{"formula": "Ag2Cu7", "sg": "C2/m", "xc": "MACE-MPA-0 (machine-learned potential)", "G_Hill [GPa]": 33.81, "E_Hill [GPa]": 92.28, "Voigt-Reuss-Hill Poisson ratio ν_VRH": 0.364, "aggregate compressional wave velocity V_P [km s⁻¹]": 4.181, "transverse elastic wave velocity in the polycrystal [km s⁻¹]": 1.930, "Debye temperature from elastic constants [K]": 272.4}
{"formula": "Co2CuAl4 (110) surface", "sg": "I4/mmm", "case": "slab thickness = 9.8 Å", "xc": "r2SCAN", "specific surface energy [J/m^2]": 1.48}
{"formula": "chalcopyrite zinc tin nitride", "sg": "I-42d", "case": "selenium dopant on a nitrogen site, site fraction 1/16", "xc": "HSE06", "computed largest E_g near the Fermi energy [eV]": 0.816, "computed E_LUMO − E_HOMO [eV]": 0.000}
{"formula": "La3Fe2Sn7", "sg": "P2/m", "case": "calcium dopant on a lanthanum site (next to 4 Fe and 10 Sn), site fraction 1/6", "xc": "HSE06", "average DOS within approximately ±0.4 eV of the Fermi level [states/eV per atom]": 0.408, "DOS spin polarization near E_F [%]": -30.99, "total spin magnetic moment of the cell [Bohr magnetons]": 9.591, "largest on-site spin moment [Bohr magnetons]": 2.731}